{"compound": "PdAg2Sn4 intermetallic", "space_group": "R-3m, No. 166", "method": "GGA-PBEsol", "electronic DOS in a window of about ±0.2 eV centered on the Fermi energy [states/eV per atom]": 0.428}
{"compound": "CsCl-type YAg", "method": "vdW-DF2", "electronic DOS in a window of about ±0.2 eV centered on the Fermi energy [states/eV per atom]": 0.722, "mean magnitude of the group velocity on the Fermi surface [10⁵ m/s]": 4.982}
{"compound": "cobalt aluminum silicide Co2Al2Si", "space_group": "P-3m1, No. 164", "system": "uniaxial strain ∥ [0001]: +2%", "method": "LDA", "electronic DOS in a window of about ±0.2 eV centered on the Fermi energy [states/eV per atom]": 0.583, "strain energy per atom [meV/atom]": 3.947, "uniaxial stress (+ tensile, − compressive) [GPa]": 5.117}
{"compound": "HfNbRuZn", "space_group": "I4/mmm", "system": "+1.12% shear strain between [001] and [110]", "method": "WC", "electronic DOS in a window of about ±0.2 eV centered on the Fermi energy [states/eV per atom]": 0.804}